We ran r2SCAN+rVV10 on a Cl atom (bonded to Al, and to Zr of the surface; accepting an H bond from O) of intact adsorbed AlCl3 on hydroxylated monoclinic ZrO2(-111), with 4.5 bridging OH per nm² (coverage 0.75 per nm²) (remark: a bond of the surface opens) and found that its bond distance R(Cl–Al) is 2.28 Å, its Cl–Zr(surf) bond length is 2.71 Å, its length of the hydrogen bond accepted from oxygen, measured between H and the acceptor is 2.39 Å and its height relative to the topmost heavy atom of the surface before adsorption is 0.9 Å.